Computed values

| Formula | Space group | Theory | Result | experiment |
|---|---|---|---|---|
| Nb2V | I4/mmm | DFT (r2SCAN) | ρ_calc 7.82 g/cm3; E_compound − E_competing phases 65 meV/atom; energy of cohesion 5.78 eV/atom; density of states at the Fermi energy 1.09 per eV per atom | - |
| Ta2Ni9Be | P4/mmm | DFT (r2SCAN) | ρ_calc 11.04 g/cm3; E_compound − E_competing phases 25 meV/atom; energy of cohesion 5.41 eV/atom; density of states at the Fermi energy 0.12 per eV per atom | - |
| Ta4GaAlC2 | P-6m2 | DFT (r2SCAN) | ρ_calc 12.34 g/cm3; E_compound − E_competing phases 4 meV/atom; energy of cohesion 7.27 eV/atom; density of states at the Fermi energy 0.34 per eV per atom | - |
| Y2Si | I4/mmm | DFT (r2SCAN) | ρ_calc 4.50 g/cm3; E_compound − E_competing phases 83 meV/atom; energy of cohesion 4.92 eV/atom; density of states at the Fermi energy 0.69 per eV per atom | - |
| orthorhombic zinc germanium nitride | Pna2_1 | DFT (r2SCAN) | ρ_calc 6.07 g/cm3; E_compound − E_competing phases -229 meV/atom; energy of cohesion 4.07 eV/atom | - |
| Zr2ZnIn3 | Cmmm | DFT (r2SCAN) | ρ_calc 7.87 g/cm3; E_compound − E_competing phases 3 meV/atom; energy of cohesion 3.74 eV/atom; density of states at the Fermi energy 0.41 per eV per atom | - |
| Ta4AlC3 MAX phase | - | DFT (r2SCAN) | ρ_calc 12.78 g/cm3; E_compound − E_competing phases 4 meV/atom; energy of cohesion 7.94 eV/atom; density of states at the Fermi energy 0.35 per eV per atom | density 13.18 g/cm³ |
| La4CoSn | C2/m | DFT (r2SCAN) | ρ_calc 6.76 g/cm3; E_compound − E_competing phases 41 meV/atom; energy of cohesion 4.32 eV/atom; density of states at the Fermi energy 0.71 per eV per atom | - |
| Hf3GeO8 | I-42m | DFT (r2SCAN) | ρ_calc 9.43 g/cm3; E_compound − E_competing phases 12 meV/atom; energy of cohesion 7.11 eV/atom | - |
| Ti5CuBi3 | P63/mcm | r2SCAN+rVV10 | ρ_calc 9.29 g/cm3; E_compound − E_competing phases -7 meV/atom; energy of cohesion 4.29 eV/atom; density of states at the Fermi energy 0.54 per eV per atom | - |
| Ni4Cu3Si | I4/mmm | DFT (r2SCAN) | ρ_calc 8.72 g/cm3; E_compound − E_competing phases 53 meV/atom; energy of cohesion 4.54 eV/atom; density of states at the Fermi energy 0.39 per eV per atom | - |
| CaBi2 | Cmcm | r2SCAN+rVV10 | ρ_calc 8.30 g/cm3; E_compound − E_competing phases -15 meV/atom; energy of cohesion 3.08 eV/atom; density of states at the Fermi energy 0.29 per eV per atom | - |
| Ca2Ga2Se2S3 | P-3m1 | DFT (r2SCAN) | ρ_calc 3.62 g/cm3; energy of cohesion 4.01 eV/atom | - |
| PbFCl-type lanthanum fluorosulfide | - | r2SCAN+rVV10 | ρ_calc 5.57 g/cm3; E_compound − E_competing phases -49 meV/atom; energy of cohesion 6.23 eV/atom | density 5.581 g/cm³ (tetragonal PbFCl type, X-ray density) |
| orthorhombic lanthanum scandate | Pnma | DFT (r2SCAN) | ρ_calc 5.78 g/cm3; E_compound − E_competing phases -63 meV/atom; energy of cohesion 7.13 eV/atom | density 5.786 g/cm³ (perovskite, from unit-cell volume) |
| Ti4AlC3 | P6_3/mmc | DFT (r2SCAN) | ρ_calc 4.38 g/cm3; E_compound − E_competing phases -2 meV/atom; energy of cohesion 6.56 eV/atom; density of states at the Fermi energy 0.23 per eV per atom | - |
| Sc5ZrN4 | C2/m | DFT (r2SCAN) | ρ_calc 4.37 g/cm3; E_compound − E_competing phases 58 meV/atom; energy of cohesion 6.20 eV/atom; density of states at the Fermi energy 0.31 per eV per atom | - |
| AlB2-type VB2 | P6/mmm | DFT (r2SCAN) | ρ_calc 5.18 g/cm3; E_compound − E_competing phases -61 meV/atom; energy of cohesion 6.44 eV/atom; density of states at the Fermi energy 0.40 per eV per atom | density 5.062 g/cm³ (X-ray density), cohesive energy 6.43 eV per atom (hexagonal, atomization energy from thermochemical data at 298 K) |
| B2 TiFe | - | DFT (r2SCAN) | ρ_calc 6.79 g/cm3; E_compound − E_competing phases -49 meV/atom; energy of cohesion 4.90 eV/atom; density of states at the Fermi energy 0.19 per eV per atom | density 6.5 g/cm³ (CsCl type) |
| Hf3CoSi3 | C2/m | DFT (r2SCAN) | ρ_calc 10.16 g/cm3; E_compound − E_competing phases 1 meV/atom; energy of cohesion 6.28 eV/atom; density of states at the Fermi energy 0.35 per eV per atom | - |
| MnNi12Sb3 | P4/mmm | DFT (r2SCAN) | ρ_calc 9.53 g/cm3; E_compound − E_competing phases 28 meV/atom; energy of cohesion 4.29 eV/atom; density of states at the Fermi energy 0.60 per eV per atom | - |
| ZnC2O4 (zinc oxalate) | P2_1/c | r2SCAN+rVV10 | ρ_calc 3.62 g/cm3; E_compound − E_competing phases 85 meV/atom; energy of cohesion 5.44 eV/atom | - |
| Ti2AlN | P63/mmc | DFT (r2SCAN) | ρ_calc 4.34 g/cm3; E_compound − E_competing phases -41 meV/atom; energy of cohesion 5.73 eV/atom; density of states at the Fermi energy 0.46 per eV per atom | density 4.31 g/cm³ (ceramic) |
| SrCa2O3 | Immm | DFT (r2SCAN) | ρ_calc 4.00 g/cm3; E_compound − E_competing phases 30 meV/atom; energy of cohesion 5.52 eV/atom | - |
| Ra3Lu4O9 | R-3m | DFT (r2SCAN) | ρ_calc 9.52 g/cm3; E_compound − E_competing phases -38 meV/atom; energy of cohesion 6.38 eV/atom | - |
| Y3Zr2N4 | C2/m | DFT (r2SCAN) | ρ_calc 6.09 g/cm3; E_compound − E_competing phases 42 meV/atom; energy of cohesion 6.50 eV/atom; density of states at the Fermi energy 0.29 per eV per atom | - |
| BaSnS3 | P21/c | r2SCAN+rVV10 | ρ_calc 4.03 g/cm3; E_compound − E_competing phases 42 meV/atom; energy of cohesion 4.32 eV/atom | BaSnS3 (monoclinic): density 4.14 g/cm³ (experimental) |
| FeSi-type RuSi | P213 | DFT (r2SCAN) | ρ_calc 8.24 g/cm3; E_compound − E_competing phases -77 meV/atom; energy of cohesion 6.13 eV/atom | density 8.25 g/cm³ (FeSi type) |
| Zn3TeS2 | Cc | DFT (r2SCAN) | ρ_calc 4.81 g/cm3; E_compound − E_competing phases 42 meV/atom; energy of cohesion 2.89 eV/atom | - |
| Sc3TiN4 | Cmmm | DFT (r2SCAN) | ρ_calc 4.59 g/cm3; E_compound − E_competing phases 3 meV/atom; energy of cohesion 6.61 eV/atom; density of states at the Fermi energy 0.18 per eV per atom | - |
| InB3O6 | C2 | DFT (r2SCAN) | ρ_calc 3.37 g/cm3; E_compound − E_competing phases 43 meV/atom; energy of cohesion 6.17 eV/atom | - |
| ScNiP | Pnma | DFT (r2SCAN) | ρ_calc 5.39 g/cm3; E_compound − E_competing phases -68 meV/atom; energy of cohesion 5.30 eV/atom; density of states at the Fermi energy 0.05 per eV per atom | - |